{"compound": "ScCu3Ag2", "space_group": "R3m", "method": "DFT (r2SCAN)", "ΔE_f [eV per atom]": -0.13}
{"compound": "3R-CaGe2", "space_group": "R-3m", "method": "PET-OMAD-S (machine-learned potential)", "ΔE_f [eV per atom]": -0.53}
{"compound": "W2GeSi3", "space_group": "P21/m", "method": "hybrid DFT (HSE06)", "remark": "doubtful: it includes the strain energy of another functional's geometry", "ΔE_f [eV per atom]": -0.25}
{"compound": "Ba3CaPt6Cu2", "space_group": "R3m", "method": "DFT (r2SCAN)", "ΔE_f [eV per atom]": -0.71}
{"compound": "Mn3Fe4", "space_group": "Fmm2", "method": "SevenNet-0 (machine-learned potential)", "ΔE_f [eV per atom]": -0.06}
{"compound": "Pd5Sn", "space_group": "Cmme", "method": "DFT (r2SCAN)", "ΔE_f [eV per atom]": -0.36}
{"compound": "La4Cu6ZnCdSn8", "space_group": "I-42m", "method": "WC", "ΔE_f [eV per atom]": -0.49}
{"compound": "Ca2RuH6", "space_group": "Fm-3m", "method": "RPA@r²SCAN", "ΔE_f [eV per atom]": -0.62}